Simulation summary

| Compound | Symmetry | Functional | Cell volume per atom [Å^3/atom] |
|---|---|---|---|
| tetragonal MgAl₂Te₄ | I4̄, No. 82 | r²SCAN+rVV10 | 32.2 |
| rhombohedral Ir₄Ga₅Al₆ | R3, No. 146 | r2SCAN | 15.5 |
| rhombohedral TlPb₆NiSbSi₆O₂₁ | R3̄, No. 148 | r2SCAN | 14.9 |
| cubic Ti₂MnFe | Fm3̄m, No. 225 | r2SCAN | 14.1 |
| CoCr3RhO12 | P-1 | r²SCAN+U | 14.6 |
| monoclinic MgPdO₃ | P2₁/c, No. 14 | r²SCAN+rVV10 | 10.0 |
| cubic Mg₄P₆N₁₂Te | I4̄3m, No. 217 | r2SCAN | 12.9 |
| cubic Ca₃VO₄ | Pm3̄m, No. 221 | r²SCAN+U | 12.8 |